{"compound": "Ru(CH3C(O)CHC(CH2)O) adsorbed on Ru(10-15)", "method": "rev-vdW-DF2", "q_Bader(ads) [e]": -0.73, "adsorption-induced work function change at a coverage of one adsorbate per 1.35 nm² [eV]": -0.18, "highest adsorbate normal-mode frequency (harmonic approximation) [cm-1]": 3092}